Simulation summary

Compound & Space group & Case & Functional & Remark & Isotropic ¹⁷⁷Hf hyperfine coupling a [MHz] & Axial ¹⁷⁷Hf hyperfine coupling b (A∥ = a + 2b) [MHz] \\
\hline
monoclinic HfO2 & P21/c & Mg on Hf's site next to interstitial Cu, charge 0, spin 1/2, about C1 symmetry, nucleus: Hf with 7 O at 2.07 to 2.22 Å and 1 Cu at 2.65 Å, 2.65 Å from the atom with the most spin & PBEsol on HSE06 geometries & hardly checked against measurements for such a metal; the isotropic part lacks core polarization & -4.82 & -0.21 \\
HfSiO4 & I41/amd & La on Hf's site, charge +1, spin 1, about C1 symmetry, nucleus: Hf with 8 O at 2.04 to 2.29 Å, 2.08 Å from the atom with the most spin, mean of 2 alike & PBEsol on HSE06 geometries & the defect's images may have set the spin's place; the isotropic part lacks core polarization & -6.16 & -0.21 \\
HZO & No. 7 & point defect Co_Hf, polar orthorhombic phase, Hf and Zr in alternate (001) planes, charge -2, spin 3/2, about C1 symmetry, nucleus: Hf with 7 O at 2.04 to 2.30 Å, 3.71 Å from the atom with the most spin & r2SCAN on HSE06 geometries & hardly checked against measurements for such a metal; the isotropic part lacks core polarization & 0.91 & 0.13 \\
hexagonal La2O3 & P-3m1 & Hf on La's site next to Hf on La's site, charge -1, spin 1/2, about C1 symmetry, nucleus: Hf with 6 O at 2.10 to 2.17 Å, part of the defect, 3.79 Å from the atom with the most spin & HSE06 & this charge is never the stable one; the cell is far too small for this state; the isotropic part lacks core polarization & 14.7 & 0.28 \\
m-zirconia & - & C_O–Hf_Zr pair, charge -1, spin 1/2, on the O site with 4 Zr at a mean 2.21 Å, about C1 symmetry, nucleus: Hf with 6 O at 2.08 to 2.25 Å and 1 C at 2.23 Å, part of the defect, 2.23 Å from the atom with the most spin & HSE06 & this charge is never the stable one; the isotropic part lacks core polarization & -19.2 & -0.64 \\